GGA-PBEsol run on MnNi2Pd3Ge3 (space group No. 38) finished: mean distance from Ni to its 13 nearest neighbours = 2.763 Å